Computed values

Be2MnF6 (C2, No. 5) was studied in PBE, where its maximum local magnetic moment equals 3.99 μB, its magnetization equals 0.00 T and its ferromagnetic stabilization energy relative to the lowest competing magnetic order equals -22 meV per magnetic atom.
Within r2SCAN+U+rVV10, LiMoO2 (Fd-3m, No. 227) is found to have a maximum local magnetic moment of 1.80 μB and a magnetization of 0.82 T.
Within r²SCAN, SrBiRuO6 (P-31m) is found to have a maximum local magnetic moment of 1.63 μB and a magnetization of 0.26 T.
TiVF6 (Fm-3m, No. 225) was studied in PBE0, where its maximum local magnetic moment equals 2.21 μB, its magnetization equals 0.00 T and its ferromagnetic stabilization energy relative to the lowest competing magnetic order equals -6 meV per magnetic atom.
Mn2Fe2Se5 (C2, No. 5) was studied in r²SCAN, where its maximum local magnetic moment equals 4.13 μB, its magnetization equals 0.00 T and its ferromagnetic stabilization energy relative to the lowest competing magnetic order equals -341 meV per magnetic atom.
FeCuAl2 (I4/mmm) was studied in r²SCAN, where its maximum local magnetic moment equals 2.18 μB, its magnetization equals 0.00 T, its abs((N_↑ − N_↓)/(N_↑ + N_↓)) at EF equals 0.0 % and its ferromagnetic stabilization energy relative to the lowest competing magnetic order equals -121.6 meV per magnetic atom.
2H-TaSe2 (P63/mmc) was studied in r2SCAN+rVV10 (remark: the magnetic order is undecided), where its maximum local magnetic moment equals 0.40 μB and its ferromagnetic stabilization energy relative to the lowest competing magnetic order equals 1 meV per magnetic atom.
Within r²SCAN, Mn4FeAu (P4/mmm, No. 123) is found to have a maximum local magnetic moment of 3.94 μB, a magnetization of 0.00 T and an abs((N_↑ − N_↓)/(N_↑ + N_↓)) at EF of 0.0 %.